DFT results

zinc-blende GaP [F-43m], Cu on Ga's site by DD-RSH-CAM (remark: may be too deep; less sure for a partly filled d or f shell; this method missed its lab check) => E(−/0) - E_VBM 0.34 eV, E_CBM - E(−/0) 1.97 eV, E(2−/−) - E_VBM 1.26 eV, E_CBM - E(2−/−) 1.06 eV [measured: GaP (F-43m): defect level above the valence band = 580 meV (for Cu, acceptor)]
isolated F adatom on an unsupported 1T-HfS2 monolayer by r2SCAN+rVV10 + spin-orbit coupling (remark: depends on the cell's size; the same atoms are lower as another defect; one charge is never the lowest in HSE06 (negative U); such values missed their lab check) => E(0/+) - E_VBM -0.28 eV, E_CBM - E(0/+) 1.84 eV, CTL (+1/0) w.r.t. vacuum -6.92 eV
2H-molybdenum ditelluride [P6_3/mmc, hexagonal], Ti substitutional on Mo (TiMo) by HSE06 (remark: less sure for a partly filled d or f shell; this method missed its lab check) => E(−/0) - E_VBM 0.35 eV, E_CBM - E(−/0) 0.86 eV, E(2−/−) - E_VBM 0.73 eV, E_CBM - E(2−/−) 0.48 eV
2H-tungsten diselenide, interstitial C (C_i) by HSE06 (remark: a lower state may be missing; this method missed its lab check) => E(−/0) - E_VBM 0.81 eV, E_CBM - E(−/0) 0.70 eV, E(2−/−) - E_VBM 1.19 eV, E_CBM - E(2−/−) 0.32 eV